First-principles data

NaLi2Bi (space group R3m) | DFT-PBEsol | elastic modulus C44 6.07 GPa | isotropic Poisson ratio (VRH) 0.198 | longitudinal wave velocity of the polycrystalline aggregate 2.853 km s⁻¹ | transverse wave speed cT in a polycrystalline solid 1.750 km s⁻¹ | Debye temperature ΘD from the average sound velocity 195.2 K
ordered KNa0.5Li0.5Te (space group P-4m2, no. 115) | PET-MAD-S 1.6 (machine-learned potential) | bulk modulus B 20 GPa
SrLaYAg (space group P4mm) | DFT-r2SCAN (remark: doubtful) | ab-plane electron-phonon resistivity at 300 K 143.6 μΩ cm | c-axis electron-phonon resistivity at 300 K 257.2 μΩ cm | electron-phonon coupling constant λ 0.998 | electron mean free path at 300 K 1.443 nm
Ti4Ta4CrMo (space group P-1), -3.6% biaxial strain in the (001) plane, other dimensions held | DFT-r2SCAN (remark: without LO-TO splitting) | maximum zone-center phonon frequency (no LO-TO splitting) 279 cm⁻¹
AcLaTl2Se2S2 (space group P2/m, no. 10) | r²SCAN-L | calculated smallest valence-to-conduction band gap at the same k-point 2.303 eV
Ti2WRh (space group P4/mmm, no. 123) | DFT-r2SCAN | N(E) within ~0.2 eV of EF 0.595 states/eV per atom | mean carrier speed at the Fermi energy 3.999 10⁵ m/s | direction-averaged Drude plasma frequency 4.838 eV | in-plane Drude plasma frequency 5.147 eV | mean ρ0 × λ over crystal directions 11.03 10⁻¹⁶ Ω m² | (ρλ)_ab 9.769 10⁻¹⁶ Ω m²
LiLa2RuO6 (space group C2/m, no. 12) | DFT-PBEsol (remark: not the ground state) | Debye temperature ΘD from the average sound velocity 373.9 K
MgMoNi2C (space group P4/mmm, no. 123), at the lattice parameters of MgFeNi2C | DFT-PBEsol | nearest-neighbor distance averaged over all atoms 2.027 Å | mean Mo-site bond distance (CN = 2) 1.852 Å